Simulation summary

hexagonal C1 Hf1 Ru1 W1 (P-6m2, no. 187) was studied in DFT (PBEsol), where its average volume per atom equals 13.6 A^3/atom.
Within HSE06 hybrid DFT, triclinic ordered ZnSn0.5Si0.5AsP (P1, no. 1) is found to have an average volume per atom of 22.2 A^3/atom.